First-principles data

According to HSE06, cubic aluminum niobate (F-43m) has a calculated lowest direct bandgap of 6.600 eV.
According to WC, tetragonal CaAl2Te4 (P4/nbm) (biaxial ε_∥ = +1%, (001) plane) has a calculated lowest direct bandgap of 1.157 eV.
At the r2SCAN+SOC level, trigonal CsCdGaCl6 (P312) shows a calculated lowest direct bandgap of 4.199 eV.
According to LAK, tetragonal CsLiMgS2 (I-4m2) has a calculated lowest direct bandgap of 4.226 eV.
According to HSE06, Mg2Zn3S5 (I-4m2) (on the lattice of Mg2Zn3Se5) has a calculated lowest direct bandgap of 3.027 eV.
According to HSE06, monoclinic SrLi2GeS2Se2 (C2) (biaxial ε_∥ = -2%, (001) plane) has a calculated lowest direct bandgap of 2.626 eV.
At the r2SCAN level, InAlN2 (P3m1) (-1.5% uniaxial strain along [0001]) shows a calculated lowest direct bandgap of 1.138 eV. When Al0.5In0.5N (alloy, wurtzite, P63mc) is measured, the optical gap is 2.56 eV (film, sputtered on sapphire, degenerate n-type 10^20-10^21 cm-3, Burstein-Moss shifted).
According to LC-ωPBE, monoclinic YLu3C2F4 (Cm) has a calculated lowest direct bandgap of 6.606 eV.
According to DD-r2SCANH, Mg2CdZnO4 (Cm) has a calculated lowest direct bandgap of 4.162 eV.
At the HSE06 level, triclinic CuAgAl2S2Se2 (P1) shows a calculated lowest direct bandgap of 2.604 eV.
At the HSE06 level, SnBr2 (C2/m) (+1.5% uniaxial strain along [100], other dimensions held) shows a calculated lowest direct bandgap of 2.774 eV. In experiments on unstrained SnBr2 (Pnma), the band gap is 3.4 eV.
According to r2SCAN+D3(BJ), orthorhombic Zn2PN3 (Cmc2_1) has a calculated lowest direct bandgap of 3.878 eV.
According to HSE06, 4H-zinc sulfide (-1% uniaxial deformation along [11-20]) has a calculated lowest direct bandgap of 3.409 eV. As measured, unstrained ZnS (4H, P63mc) has a band gap of 3.85 eV.
According to HSE06, rhombohedral MgLa2SnO6 (R-3) (ε = +2.4% along [0001], all other strain components zero) has a calculated lowest direct bandgap of 6.047 eV, an energy relative to the unstrained structure of 5.308 meV atom⁻¹ and a σ (uniaxial, tension positive) of 5.364 GPa.
According to HSE06, trigonal Cd4Hg2STe5 (P3m1) (biaxial ε_∥ = -1%, (0001) plane) has a calculated lowest direct bandgap of 0.358 eV, an energy relative to the unstrained structure of 1.676 meV atom⁻¹ and an average in-plane stress (tensile positive) of -0.818 GPa.
According to HSE06, α-tin monosulfide (-3.6% biaxial strain parallel to (010), zero out-of-plane strain) has a calculated lowest direct bandgap of 1.337 eV. Experiment gives unstrained SnS (orthorhombic, Pnma) a smallest direct gap of 1.3 eV (bulk).